Simulation summary

A dilute W solute in Pd3Te2 (Cmcm, no. 63) was studied in r2SCAN (remark: it replaces Pd), where its enthalpy of solution at saturation equals 1.73 eV and its volume change ΔV equals 0.8 Å³ per solute atom.
A dilute Ag solute in tetragonal SrRuO3 (I4/mcm, no. 140) was studied in r2SCAN (remark: it replaces Sr), where its enthalpy of solution at saturation equals 0.91 eV and its volume change ΔV equals -4.2 Å³ per solute atom.
A dilute Te solute in Ni20Ga3B6 (Fm-3m, no. 225) was studied in r2SCAN (remark: it replaces Ga), where its enthalpy of solution at saturation equals 0.83 eV and its volume change ΔV equals 6.2 Å³ per solute atom.
A dilute Te solute in Ru9Zn7Sb8 (Fm-3m, no. 225) was studied in r2SCAN (remark: it replaces Sb), where its enthalpy of solution at saturation equals 0.40 eV and its volume change ΔV equals -0.1 Å³ per solute atom.
Within r2SCAN, dilute substitutional fluorine on the nitrogen site in WC-type NbN is found to have an enthalpy of solution at saturation of 3.28 eV and a volume change ΔV of 3.1 Å³ per solute atom.
A dilute Ge solute in D03 Cu3Al was studied in r2SCAN (remark: it replaces Al), where its enthalpy of solution at saturation equals 0.34 eV and its volume change ΔV equals 1.4 Å³ per solute atom.
Within r2SCAN, a dilute Mn solute in SrCo2Al9 (P6/mmm) (remark: it replaces Co) is found to have an enthalpy of solution at saturation of 0.55 eV, a volume change ΔV of 3.6 Å³ per solute atom and an impurity moment μ_imp of 1.4 μB.
A dilute Sn solute in D023 MnPd3 was studied in r2SCAN (remark: it replaces Mn), where its enthalpy of solution at saturation equals 0.06 eV and its volume change ΔV equals 4.8 Å³ per solute atom.
A dilute Ti solute in DyFeC2 (Amm2, no. 38) was studied in r2SCAN (remark: it replaces Fe; 4f moments left out), where its enthalpy of solution at saturation equals 1.97 eV, its volume change ΔV equals 7.3 Å³ per solute atom and its impurity moment μ_imp equals 0.2 μB.
A dilute W solute in NiZnSb (F-43m, no. 216) was studied in r2SCAN (remark: it replaces Zn), where its enthalpy of solution at saturation equals 0.95 eV and its volume change ΔV equals 1.6 Å³ per solute atom.
Within r2SCAN, a dilute Sc solute in BaNb7O9 (P4/mmm, no. 123) (remark: it replaces Nb) is found to have an enthalpy of solution at saturation of 0.90 eV and a volume change ΔV of 2.3 Å³ per solute atom.
A dilute Ir solute in HfAl4C4 (P-3m1, no. 164) was studied in r2SCAN (remark: it replaces C), where its enthalpy of solution at saturation equals 2.74 eV and its volume change ΔV equals 10.3 Å³ per solute atom.